Formula	Symmetry	Functional	Calculated electronic band gap [eV]
PbSb<sub>2</sub>Te<sub>4</sub>	R-3m	HSE06 hybrid DFT	0.42